DFT results

Compound, Symmetry, System, Method, Remark, Energy relative to the R3m order with 25% unlike pairs [meV/atom]
rhombohedral InGaP2, R3m, "R3m ordering, 38% unlike pairs", GFN1-xTB (tight binding), doubtful: it includes the strain energy of another functional's geometry, -16.49